Simulation summary

With r2SCAN ΔSCF on r2SCAN+rVV10 geometries, we obtain for a surface Zn atom (bonded to 4 O; 1.3 Å below the adsorbate-free surface's top heavy atom; Zn-O 1.95 to 2.03 Å) beside the adsorbed product of the step OH* + AcOH → OAc* + H2O on hydroxylated wz-ZnO(0001) (5.6 μ-OH nm⁻²) (surface concentration Γ = 0.92 nm⁻²) (remark: the slab has an unscreened polarization field; the slab's own field lowers the top's lines by roughly 0.2 eV against the substrate's; its calibration, in a metal, may not carry over; the product may have lower forms) a core-level Zn 2p3/2 binding energy (from the vacuum level of the adsorbate-free surface, calibrated to one measured line) of 1024.34 eV.
Calculations on a Zn atom (in C2H5Zn; bonded to C, and to Si of the surface) of the adsorbed product of the step Si-H* + ZnEt2 → Si-ZnEt* + C2H6 on H-terminated Si$_{0.5}$Ge$_{0.5}$(100)-(2×1) (one H per dimer atom) (surface concentration Γ = 0.82 nm⁻²) with HSE06 ΔSCF on r2SCAN+rVV10 geometries (remark: its lab check passed, but had no case like this; one random arrangement of the alloy; its calibration, in a metal, may not carry over; the product may have lower forms) yield a core-level Zn 2p3/2 binding energy (from the vacuum level of the adsorbate-free surface, calibrated to one measured line) of 1027.11 eV.
With HSE06 ΔSCF on r2SCAN+rVV10 geometries, we obtain for a Zn atom (bonded to 2 C) of intact adsorbed ZnEt2 on fluorinated monoclinic HfO$_{2}$(-111) with a surface F density of 18.3 × 10¹⁴ cm⁻² (surface concentration Γ = 0.76 nm⁻²) (remark: its lab check passed, but had no case like this; the surface is metastable, as it has a lower form; its calibration, in a metal, may not carry over; a bond of the surface opens) a core-level Zn 2p3/2 binding energy (from the vacuum level of the adsorbate-free surface, calibrated to one measured line) of 1028.11 eV.
Calculations on a surface Zn atom (bonded to 4 O; 2.5 Å below the adsorbate-free surface's top heavy atom) beside the adsorbed product of the step O-In(acac)2* + H2O → O-In(OH)(acac)* + Hacac (earlier: In(acac)3 binds at O-H and loses acac as Hacac) on amorphous InGaZnO4 with 6.9 OH per nm² (coverage 0.86 per nm²) with r2SCAN ΔSCF on r2SCAN+rVV10 geometries (remark: its lab check passed, but had no case like this; one small patch, and a learned potential made the glass; the surface is metastable, as it has a lower form; its calibration, in a metal, may not carry over; the product may have lower forms) yield a core-level Zn 2p3/2 binding energy (from the vacuum level of the adsorbate-free surface, calibrated to one measured line) of 1025.87 eV.